When Rh5IrCe2B2 (I4/mmm) is calculated with optPBE-vdW, the near-Fermi-level density of states (DOS, window half-width ≈ 0.2 eV) is 1.619 states/eV per atom, the spin polarization P close to the Fermi level is 53.61 % and the maximum site-projected spin moment is 0.208 μB.
We ran PBEsol on GaAg8 (I4/mmm) and found that its near-Fermi-level density of states (DOS, window half-width ≈ 0.2 eV) is 0.299 states/eV per atom.